Calculations on ε-AuSn2 with r²SCAN+rVV10 yield a DOS within ~0.4 eV of EF of 0.360 states/eV per atom. With PET-OMat-S (machine-learned potential), we obtain for SiGe7 [P-43m] a highest Gamma-point phonon wavenumber of the calculated cell of 362.9 cm-1 and an enthalpy of mixing ΔH_mix with respect to pure Fd-3m silicon and Fd-3m germanium of 9.868 meV/atom. Calculations on HfZrSeS5 [Pm] with rev-vdW-DF2 yield an effective mass of electrons of 0.30 m_e. Calculations on In3Cu5O4 [P2] with PW91 yield a calculated electronic band gap of 0.00 eV. With r²SCAN, we obtain for a Zn-on-Si substitution (Zn_Si) in Ti2SiGe [Pmmm, #47] (1 in 8) (remark: doubtful) a substitution energy E_sub of 0.43 eV. With r²SCAN, we obtain for the (100) face of titanium cobalt nickel silicide (TiCoNiSi6) [I4mm, #107] (5.4 Å film) a DOS within ~0.2 eV of EF of 0.438 states/eV per atom. With HSE06+D3(BJ), we obtain for Bi3SbSeTe5 [Cm, #8] a calculated direct band gap of 0.896 eV. Calculations on the (110) surface of Heusler LiAg2Sn [Fm-3m] (4.6 Å film) with PBEsol yield a surface energy γ of 0.72 J/m². Calculations on magnesium cadmium zinc oxide (Mg2CdZnO4) [P4mm, #99] with PBEsol yield a ΔHf of -1.92 eV per atom. With LDA, we obtain for the (110) surface of Heusler ZrCu2Al [Fm-3m] (6.6 Å film) (remark: doubtful: it includes the strain energy of another functional's geometry) a surface energy γ of 2.25 J/m². Calculations on Bi substituting for Si (site 5 of 5) in HfSi5N8 [Pm] (1 in 15) with PBE yield an a-axis lattice constant of 8.031 angstrom, a lattice constant b of 3.063 angstrom, a lattice parameter c of 7.864 angstrom, a mean dopant–neighbour distance over the 4 closest atoms of 2.153 angstrom and a volume change per atom of 3.495 %. With mBJ, we obtain for cubic InN a calculated electronic band gap of 0.64 eV. When it is measured, the band gap is 0.61 eV (zincblende, direct). Calculations on barium titanium vanadium sulfide (Ba2TiVS6) [P-3m1, #164] with PBE (remark: doubtful: the cell and its end members may not have kept one structure) yield a BaTiS3–BaVS3 mixing energy (P63/mmc endmembers as reference) of -1.163 meV/atom. With PBE, we obtain for Hf2GeSiO8 [I-4, #82] an effective mass of electrons of 1.23 m_e. Calculations on SiGe2 [C222_1, #20] with r²SCAN yield an enthalpy of mixing ΔH_mix with respect to pure P43212 germanium and P43212 silicon of 20.59 meV/atom. Calculations on a neutral Mo-on-Se antisite (site 2 of 4) in W3MoSe8 [P-6m2] (36-atom cell) with rev-vdW-DF2 yield an avg. 1NN radial relaxation around the defect (+ outward, − inward) of -0.151 angstrom and a largest displacement of a host atom of 0.151 angstrom. With rSCAN, we obtain for a face-centered cubic Au(001) slab (10.3 Å film) a DOS within ~0.2 eV of EF of 0.251 states/eV per atom. Calculations on RbKLa2Te4 [C2/m] with PET-OMat-S (machine-learned potential) yield a K0 of 24 GPa. Calculations on the neutral Zn vacancy (V_Zn) (next to 3 Se and 1 Te) in Zn2SeTe [P3m1, #156] (36-atom cell, from the pure elements) with SevenNet-0 (machine-learned potential) yield an E_f of 1.60 eV. With r²SCAN, we obtain for a zinc-blende AlAs(110) slab (10.0 Å film) a valence band maximum below the vacuum level of 5.62 eV. When AlAs (F-43m) is measured, the ionisation energy is 6 eV. Calculations on the (11-20) surface of InAlN2 [P3m1] (5.0 Å film) with PBE+D3(BJ) yield a conduction band minimum below the vacuum level of 4.37 eV. With PBEsol+D3(BJ), we obtain for Sb3GaSeS3Te2 [Cm, #8] a calculated electronic band gap of 0.36 eV. With PBEsol, we obtain for a neutral native P interstitial (P_i) in Al3P2As [P3m1, #156] (under -1.2% of biaxial strain in the (0001) plane ({111} on the underlying cubic axes), 24-atom cell) a largest displacement of a host atom of 0.757 angstrom. Calculations on the neutral N vacancy (V_N) (next to 1 Ge and 2 Si) in Ge3Si3N8 [P-6, #174] (28-atom cell) with LDA yield a calculated max. energy gap near EF of 0.563 eV and a calculated occupied-unoccupied gap of 0.000 eV. Calculations on a Ge-on-Sb substitution (Ge_Sb) (6-fold site) in a sheet of Sb2Se3 (12.5% Ge) with PW91 (remark: doubtful) yield a net spin magnetisation per cell of 0.332 μB and a maximum local spin moment of 0.062 μB. With PBE, we obtain for the (11-20) face of strontium nitride (Sr2N) [R-3m, #166] (5.7 Å film) an E_vac − EF of 2.09 eV. Calculations on titanium aluminum gallium oxide (TiAl2GaO6) [R3, #146] with PBEsol yield a maximum local spin moment of 0.848 μB and a TiAl3O6–TiGa3O6 mixing energy (R3 endmembers as reference) of 7.600 meV/atom. Calculations on InGa3O6 [R3] with GW (G0W0@PBE) yield a calculated electronic band gap of 3.31 eV. Experiment gives (In0.25Ga0.75)2O3 (alloy) a band gap of 4.55 eV (film). With PBE, we obtain for a Li-on-Sn substitution (Li_Sn) in tin carbide (SnC) [Fm-3m, #225] (1 in 16) an a-axis lattice constant of 4.772 angstrom, a mean dopant–neighbour distance over the 6 closest atoms of 2.510 angstrom and a volume change per atom of -1.102 %. Calculations on hafnium molybdenum arsenide (HfMoAs2) [Imm2, #44] with PET-OMAD-S (machine-learned potential) yield a softest optical mode frequency at q = 0 (negative if unstable) of 115.7 cm-1. With PET-MAD-S 1.6 (machine-learned potential), we obtain for Cu4Zn intermetallic [I4/m, #87] a cell volume per atom of 11.9 Å3/atom. Calculations on a Zn-on-Sn substitution (Zn_Sn) in LiCdSn intermetallic [P6_3/mmc, #194] (8.33% Zn) with PBEsol yield an a-axis lattice constant of 4.774 angstrom, a lattice parameter c of 6.556 angstrom, a mean dopant–neighbour distance over the 3 closest atoms of 2.610 angstrom and a volume change per atom of -1.111 %.